gaseous V(NH2), name: amidovanadium
functional: ωB97M-V//ωB97X-D3(BJ)
remark: not checked against measurements
vertical ionization potential: 6.51 eV
adiabatic ionization potential: 6.48 eV
vertical electron affinity (VEA): 0.58 eV
AEA: 0.61 eV
vertical electron detachment energy of the anion: 0.62 eV